First-principles data

Na2H2I3Br (space group Fmm2) by DFT-HSE06 => calculated smallest direct gap 3.990 eV
Na2Ni2PdSe4 (space group C2/m, #12) by DFT-r2SCAN => volume 21 Å³ per atom
In2AlGaS4 (space group C2, #5) by DFT-HSE06 (remark: doubtful: it includes the strain energy of another functional's geometry) => formation energy -0.7 eV per atom
GaAl2BP4 (space group Pmm2, #25), P = 4.5 GPa by DFT-HSE06 => calculated smallest direct gap 1.572 eV
SrSb2SnO6 (space group R3, #146), [0001] axis strained by +4.5%, remaining dimensions unchanged by DFT-HSE06 => calculated smallest direct gap 4.414 eV
Cd2Hg3Zn3Se8 (space group P3m1, #156) by DFT-PBEsol (remark: without LO-TO splitting) => highest zone-center phonon frequency 226 cm⁻¹
Y2In2AlN5 (space group R-3m, #166) by DFT-r2SCAN => lowest optical phonon at the zone centre (negative if imaginary) 77.73 cm⁻¹
HfZr2 (space group P-6m2, #187) by DFT-HSE06 => volume 23 Å³ per atom
TiMoSi3C5 (space group P3m1) by DFT-r2SCAN => lattice constant a 3.134 Å, lattice constant c 13.41 Å, density 4.194 g/cm³, mean distance to the nearest neighbour 1.920 Å
MgHfPt4Zn2 (space group P4/mmm) by DFT-r2SCAN => volume 16 Å³ per atom
SnGeSSe (space group Pmmn) by DFT-PBEsol => formation energy -0.3 eV per atom
ZrNiCuSi2 (space group I-4m2) by DFT-r2SCAN => volume 14 Å³ per atom